When a vacant O site complexed with a C substitutional on Si (Va(O)–C(Si)) in low quartz (silica) (net spin 0 μB at charge +2 and 1 μB at charge +1, in a metastable form at charge +1) is calculated with DD-r2SCAN (remark: one charge is never the lowest (negative U); an unsure charge correction; other motions may carry the capture; such barriers missed their lab check, and real ones can be far lower), the Marcus activation energy for electron capture by the defect in charge state +2 is 0.40 eV. We ran r2SCAN on a vacant N site complexed with a C substitutional on Si (Va(N)–C(Si)) in β-silicon nitride in P6_3/m (on the N site with 3 Si neighbours at a mean 1.73 Å, net spin 0 μB at charge +1 and 1 μB at charge 0) (remark: other motions may carry the capture; such barriers missed their lab check, and real ones can be far lower) and found that its Marcus activation energy for electron capture by the defect in charge state +1 is 0.61 eV. When a Ge substitutional on Y (Ge(Y)) in cubic yttrium oxide (on the Y site with 6 O neighbours at a mean 2.28 Å, net spin 1 μB at charge 0 and 0 μB at charge -1) is calculated with HISS (remark: one charge is never the lowest (negative U); other motions may carry the capture; one vibration describes it poorly; the host also self-traps holes; such barriers missed their lab check, and real ones can be far lower), the Marcus activation energy for hole capture by the defect in charge state -1 is 0.62 eV. We ran HSE06 on Ag on Ga's site in zinc-blende GaAs in F-43m (net spin 2 μB at charge 0 and 1 μB at charge -1) (remark: such barriers missed their lab check, and real ones can be far lower) and found that its Marcus activation energy for electron capture by the defect in charge state 0 is 2.34 eV and its Marcus activation energy for hole capture by the defect in charge state -1 is 0.12 eV. When a vacant Ga site complexed with a S substitutional on O (Va(Ga)–S(O)) in beta-gallium oxide in C2/m (on the Ga site with 4 O neighbours at a mean 1.84 Å and the O site with 3 Ga neighbours at a mean 1.91 Å, net spin 0 μB at charge -1 and 1 μB at charge -2, in a metastable form at charge -1) is calculated with DD-r2SCAN (remark: the same atoms are lower as another defect; a lower electronic state was found; one charge is never the lowest (negative U); one vibration describes it poorly; other motions may carry the capture; the host also self-traps holes; from an extrapolated curve; such barriers missed their lab check, and real ones can be far lower), the Marcus activation energy for hole capture by the defect in charge state -2 is 0.01 eV. We ran DD-r2SCAN on H at an interstitial site complexed with a vacant In site (H(i)–Va(In)) in IGZO in P2/m (with its cations ordered, on the In site with 6 O neighbours at a mean 2.19 Å, net spin 2 μB at charge +2 and 1 μB at charge +1) (remark: the same atoms are lower as another defect; one vibration describes it poorly; other motions may carry the capture; from an extrapolated curve; such barriers missed their lab check, and real ones can be far lower) and found that its Marcus activation energy for electron capture by the defect in charge state +2 is 0.10 eV. When a Cl substitutional on C complexed with C on the Si site (Cl(C)–C(Si)) in 4H-silicon carbide in P6_3mc (on the hexagonal site of C and the quasi-cubic site of Si, net spin 1 μB at charge +2 and 0 μB at charge +1, in a metastable form at charge +2) is calculated with r2SCAN (remark: other motions may carry the capture; such barriers missed their lab check, and real ones can be far lower), the Marcus activation energy for electron capture by the defect in charge state +2 is 0.12 eV. When a Ca substitutional on Ga complexed with a Be substitutional on Ga (Ca(Ga)–Be(Ga)) in wurtzite gallium nitride in P6_3mc (net spin 1 μB at charge +1 and 0 μB at charge 0) is calculated with r2SCAN (remark: one charge would lose its carrier to a band; from an extrapolated curve; such barriers missed their lab check, and real ones can be far lower), the Marcus activation energy for electron capture by the defect in charge state +1 is 0.91 eV, the ΔE_b for hole capture, q = 0 (classical, from potential energy curves along the configuration coordinate) is 0.22 eV and the Marcus activation energy for hole capture by the defect in charge state 0 is 0.23 eV. We ran r2SCAN on a vacant Ga site (Va(Ga)) in zinc-blende gallium phosphide in F-43m (net spin 1 μB at charge -2 and 0 μB at charge -3) (remark: the carrier changes its orbital on the way; such barriers missed their lab check, and real ones can be far lower) and found that its Marcus activation energy for electron capture by the defect in charge state -2 is 0.83 eV and its Marcus activation energy for hole capture by the defect in charge state -3 is 0.78 eV. When a C substitutional on O (C(O)) in ordered Hf0.5Zr0.5O2 in Pc (on the O site with 2 Hf + 2 Zr neighbours at a mean 2.19 Å, net spin 1 μB at charge -1 and 0 μB at charge -2) is calculated with DD-r2SCAN (remark: one charge is never the lowest (negative U); the host also self-traps holes; such barriers missed their lab check, and real ones can be far lower), the Marcus activation energy for hole capture by the defect in charge state -2 is 1.28 eV. When a Mn substitutional on Hf (Mn(Hf)) in hafnon (hafnium silicate) (net spin 3 μB at charge 0 and 4 μB at charge -1) is calculated with HISS (remark: such barriers missed their lab check, and real ones can be far lower), the Marcus activation energy for hole capture by the defect in charge state -1 is 0.00 eV. When a vacant In site complexed with a Ga substitutional on In (Va(In)–Ga(In)) in bixbyite indium oxide (on the In site with 6 O neighbours at a mean 2.18 Å and the In site with 6 O neighbours at a mean 2.19 Å, net spin 1 μB at charge -2 and 0 μB at charge -3, in a metastable form at charge -2) is calculated with HISS (remark: one charge is never the lowest (negative U); the host also self-traps holes; such barriers missed their lab check, and real ones can be far lower), the Marcus activation energy for hole capture by the defect in charge state -3 is 0.17 eV.